First-principles data

| formula | space group | case | method | result |
|---|---|---|---|---|
| AsNiPt5 | Pmmm, orthorhombic | Ge dopant on an As site (GeAs), 1 out of 4 | r²SCAN | electronic DOS in a window of about ±0.4 eV centered on the Fermi energy 0.660 states/eV per atom; total magnetic moment per cell 0.000 μB; max. atomic spin moment m_s 1.361 μB |
| Al5CoNi3Pt | P4mm, tetragonal | neutral Co-on-Al antisite (CoAl) (site 5 of 5), cell size N_atoms = 40 | r²SCAN | electronic DOS in a window of about ±0.4 eV centered on the Fermi energy 0.443 states/eV per atom; near-E_F spin polarization -3.28 %; total magnetic moment per cell 4.815 μB; max. atomic spin moment m_s 1.993 μB |
| Ni6AgBi | P4/mmm | - | r²SCAN | electronic DOS in a window of about ±0.4 eV centered on the Fermi energy 0.926 states/eV per atom; near-E_F spin polarization -52.01 %; Voigt–Reuss–Hill shear modulus 60.16 GPa; Hill-averaged Young's modulus 160.5 GPa; elastic constant C11 256.6 GPa; elastic constant C12 90.96 GPa |
| IrPdSi | F-43m, cubic | neutral missing Pd atom (VPd), cell size N_atoms = 48 | r²SCAN | electronic DOS in a window of about ±0.4 eV centered on the Fermi energy 0.387 states/eV per atom |
| Ti2Ir2Sn | P4/mbm | neutral Ti vacancy, 30-atom cell | PBEsol | electronic DOS in a window of about ±0.4 eV centered on the Fermi energy 0.583 states/eV per atom |
| Hf3ScTe8 | C2/m, monoclinic | - | r2SCAN+D3(BJ) | electronic DOS in a window of about ±0.4 eV centered on the Fermi energy 0.250 states/eV per atom |
| C2GaNb4P | P-6m2, hexagonal | - | HSE06 | electronic DOS in a window of about ±0.4 eV centered on the Fermi energy 0.307 states/eV per atom |
| Hf5N6Sc | C2/m, monoclinic | neutral Sc-on-Hf antisite (ScHf) (site 1 of 3), cell size N_atoms = 36 | MVS | electronic DOS in a window of about ±0.4 eV centered on the Fermi energy 0.273 states/eV per atom |